Simulation summary

compound & system & theory & remark & result \\
\hline
Pca2_1 HfO$_2$ (010) slab in vacuum (6 cation layers) & 26 Å² surface cell with 1 O chemisorbed on each side in a peroxide configuration, polar along [001] & one-shot HSE06 on r2SCAN+rVV10 orbitals and geometries & not checked against measurements; the k-mesh can miss a band edge & electron affinity (EA) based on the bulk conduction band edge, averaged over the top and bottom surfaces 2.30 eV \\
M-phase (P21/c) ZrO$_2$ (100) film with 6 layers of metal ions and vacuum on both sides & 2 HCl adsorbed on each surface per 28 Å² cell & HSE06 on r2SCAN+rVV10 geometries & not checked against measurements; sensitive to the arrangement of H; the k-mesh can miss a band edge & electron affinity (EA) based on the bulk conduction band edge, averaged over the top and bottom surfaces 4.18 eV \\
Pca2_1 Hf$_{0.5}$Zr$_{0.5}$O$_2$ (111) slab in vacuum (3 cation layers) & polar axis along c, alternating Hf and Zr planes, clean surfaces & r2SCAN+rVV10 & not checked against measurements; the k-mesh can miss a band edge & electron affinity (EA) based on the bulk conduction band edge, on the face with positive polarisation charge 2.38 eV; EA (bulk band edge, negative polar face) 3.26 eV \\